Calculated properties

Task: estimate the BLYP result for HfFeMg4 (F-43m) (remark: not the ground state).
Answer: net moment 0.2 μB per atom

Task: estimate the r2SCAN meta-GGA result for the lanthanum chromium aluminum oxide La₂CrAlO₆ (P4/mmm) (lattice fixed to that of Ac₂CrAlO₆).
Answer: net moment 0.3 μB per atom